First-principles data

Calculations on GaInSe3 in Cmc2_1 with r2SCAN+rVV10 (remark: doubtful: it includes the strain energy of another functional's geometry) yield an enthalpy of formation of -0.68 eV atom⁻¹.

With HSE06+D3(BJ), we obtain for Al2S3 in C2/m (-3% biaxial strain in the (001) plane) (remark: without LO-TO splitting) a highest Γ-point phonon frequency of 587 cm-1.